Simulation summary

When ordered HfSn0.5Ge0.5O4 [No. 71] is calculated with PBEsol, the static dielectric constant is 18.8.

We ran PBEsol on Mg6Te5Se [P31m] and found that its static dielectric constant is 7.9.

We ran PBE on Li8SO3 [Pm-3m] and found that its static dielectric constant is 10.3.

We ran PBEsol on NaLi3PbO4 (sodium lithium lead oxide) [No. 2] and found that its static dielectric constant is 15.1.

When RbLaCl4 (rubidium lanthanum chloride) [No. 166] is calculated with PBE, the static dielectric constant is 10.3.

We ran r²SCAN+D3(BJ)-ATM on LaBr2Cl [Pm] and found that its static dielectric constant is 9.4.

When AlAs (aluminum arsenide) is calculated with r2SCAN, the static dielectric constant is 10.2. When it is measured, the static permittivity is 10.1 (zincblende, 300 K).

We ran PBEsol on Ga2AlInS6 [R3] (remark: doubtful) and found that its static dielectric constant is 21.7.

We ran PBE on Cs2SnF6 (cesium tin fluoride) [No. 164] and found that its static dielectric constant is 8.7.

When ZnAlInSe4 (zinc aluminum indium selenide) [No. 82] is calculated with PBE, the static dielectric constant is 10.5.

We ran PBEsol on ordered Sc0.4In0.2Al0.4N [No. 166] and found that its static dielectric constant is 34.9.

When HfSnO4 [Cmmm] is calculated with PBE, the static dielectric constant is 17.9.

We ran PBE on cubic BaZrO3 [No. 221] and found that its static dielectric constant is 76.2. As measured, it has a static permittivity of 43 (perovskite, 298 K).

We ran PBEsol on alpha-LiGaO2 and found that its static dielectric constant is 16.0. Experimentally, LiGaO2 (Pna21) has a static permittivity of 8.5 (for longitudinal-wave transducer element).

When ordered ZnS0.5Te0.5 [No. 156] is calculated with r2SCAN (remark: doubtful), the static dielectric constant is 10.0.

When Al2Ga4P3As3 [P1] is calculated with r2SCAN, the static dielectric constant is 11.4.